WN (P63/mmc) / PET-OMAD-S (machine-learned potential) / formation energy -0.4 eV/atom; vs lab value: WN (phase not stated): formation enthalpy = -24 kJ/mol
GeSi4C5 (P3m1) / PBE (remark: doubtful: it includes the strain energy of another functional's geometry) / formation energy -0.1 eV/atom
Ti2CO6 (C222) / PBE / formation energy -2.3 eV/atom
forsterite (magnesium orthosilicate) (Pnma) / SevenNet-0+D3(BJ) (machine-learned potential) / formation energy -2.9 eV/atom; vs lab value: formation enthalpy = -2174.4 kJ/mol (forsterite, 298 K, assessed for consistency with phase equilibria)
FeNbS4 (P-6m2) / LDA (remark: doubtful: it includes the strain energy of another functional's geometry) / formation energy -0.8 eV/atom
SnGe3Se4 (Pm) / PBEsol / formation energy -0.3 eV/atom
NaAlCrO4 (P213) / PBE+U / formation energy -2.5 eV/atom
ScB5P6 (Amm2) / optB86b-vdW (remark: doubtful: it includes the strain energy of another functional's geometry) / formation energy 0.2 eV/atom
TaNbC (P3m1) / PET-OMat-S (machine-learned potential) / formation energy -0.6 eV/atom
Co10NiIr (P3m1) / PBE / formation energy 0.0 eV/atom
Sn2SSe3 (P3m1) / PBE+D3(BJ) / formation energy -0.2 eV/atom
CsInClBr (P4mm) / PBEsol / formation energy -1.3 eV/atom
NbWC2 (Pmm2) / AM05 (remark: doubtful: it includes the strain energy of another functional's geometry) / formation energy -0.2 eV/atom
NaSc2AgO4 (C2/m) / PBE / formation energy -2.5 eV/atom
Pb2HfSnO6 (P4mm) / rSCAN / formation energy -2.3 eV/atom
TaCoCu (Imma) / r²SCAN (remark: doubtful: a missing or small moment may come from starting with too little spin, or none) / formation energy 0.1 eV/atom
RhAl3 (Pm-3m) / rev-vdW-DF2 / formation energy -0.4 eV/atom
Ge2Ga2Se5 (P-3m1) / r²SCAN (remark: doubtful: it includes the strain energy of another functional's geometry) / formation energy -0.3 eV/atom
SiZr2NbO8 (P-4m2) / PBE / formation energy -2.7 eV/atom
Ge2CO6 (C222) / r2SCAN+D3(BJ) (remark: doubtful: it includes the strain energy of another functional's geometry) / formation energy -1.3 eV/atom
Ca2SbCl (P3m1) / PBEsol / formation energy -1.5 eV/atom
Mg4SnSiO8 (C2/m) / r²SCAN (remark: doubtful: it includes the strain energy of another functional's geometry) / formation energy -2.7 eV/atom
Sn2HfNbO6 (Fm-3m) / MACE-MPA-0 (machine-learned potential) / formation energy -2.3 eV/atom
In3Mn3V2O14 (P31m) / PBE+U / formation energy -1.8 eV/atom